{"compound": "TiO2(101) (anatase, clean surface)", "system": "N atom (bonded to 3 Si) of intact adsorbed trisilylamine, coverage 0.86 per nm²", "method": "r2SCAN+rVV10", "remark": "at best metastable, as a reacted form is lower", "minimum N–Si bond length [Å]": 1.73, "longest N-Si bond distance [Å]": 1.75, "height h above the top non-H atom of the adsorbate-free slab [Å]": 2.4}